First-principles data

| Crystal | Symmetry | experimental value | Functional | Electron effective mass [electron masses] |
|---|---|---|---|---|
| CdTe | P63mc | CdTe (zincblende, F-43m): electron mass = 0.11 m_e (300 K) | GGA-PBE | 0.06 |
| tetragonal Ba₂ZrPbO₆ | P4/mmm, tetragonal | - | rSCAN | 0.22 |
| ScB2AlN4 | P-42m | - | GGA-PBEsol | 0.55 |
| rhombohedral SrAl₂B₂S₇ | R32, rhombohedral | - | PBE+D3(BJ) | 1.02 |